Simulation summary

AgZnGa in P3m1, trigonal by PBEsol => volume 15.9 Å³/atom
CsKPb2Bi2 in Cm, As substituting for Bi, 1 in 12 by r2SCAN+rVV10 => D(E) averaged from about 0.4 eV below to about 0.4 eV above E_F 0.096 states/eV per atom
Mg5Ga4Al4 in I4/m, tetragonal by HSE06 (remark: doubtful: it includes the strain energy of another functional's geometry) => E_form -0.08 eV atom⁻¹
(001)-oriented ordered YAs0.2Sb0.8 surface in I4/mmm, tetragonal, 15.1 Å thick by LDA => workfunction 4.46 eV
(11-20)-oriented ordered In0.2Ga0.8P0.4Sb0.6 surface in R3m, rhombohedral, 6.3 Å thick by HSE06 => calculated min. direct gap 0.953 eV
LaPt6Ge3Si in P-6m2, hexagonal, neutral vacancy on the Ge sublattice (V_Ge), 33-atom simulation cell by r2SCAN => D(E) averaged from about 0.4 eV below to about 0.4 eV above E_F 0.390 states/eV per atom
(001)-oriented Ni8Ga2Sb surface in C2/m, monoclinic, 5.5 Å thick by HSEsol => workfunction 4.62 eV
MnFe4Co2 in Fmm2, Ru substituting for Fe (next to 6 Fe and 2 Mn), 12.5% Ru by GAM => D(E) averaged from about 0.4 eV below to about 0.4 eV above E_F 0.926 states/eV per atom, spin polarization near the Fermi level -22.17 %, cell spin magnetic moment 31.59 Bohr magnetons, maximum site-projected spin moment 2.792 Bohr magnetons
Mg4Cu2Zn in R-3m, rhombohedral by HSEsol => calculated electronic band gap 0.00 eV
(100)-oriented Sc5NO5 surface in C2/m, monoclinic, 4.7 Å thick by HSE06 => D(E) averaged from about 0.2 eV below to about 0.2 eV above E_F 0.263 states/eV per atom
(110)-oriented MgIr2In surface in Fm-3m, cubic, 4.5 Å thick by HSE06 (remark: doubtful) => D(E) averaged from about 0.2 eV below to about 0.2 eV above E_F 0.543 states/eV per atom
(010)-oriented RuCo2Ni2Al5 surface in Amm2, orthorhombic, 8.0 Å thick by PBEsol => surface formation energy 2.23 J/m2